## strontium tungsten oxide (SrWO$_4$) (space group C2/c, #15), substitutional niobium on the tungsten site, 1 out of 4
DFT (PBEsol) results
lattice constant a: 7.669 Å
lattice constant b: 11.73 Å
lattice constant c: 5.423 Å
mean distance from the doped site to its 4 nearest neighbours: 1.860 Å
change in volume per atom: -0.308 %

## indium aluminum antimonide (In$_2$AlSb$_3$) (space group I$\bar{4}$m2, #119), substitutional cadmium on the aluminum site, 1 out of 5
DFT (PBE) results
lattice constant a: 4.605 Å
lattice constant c: 19.51 Å
mean distance from the doped site to its 4 nearest neighbours: 2.847 Å
change in volume per atom: 0.318 %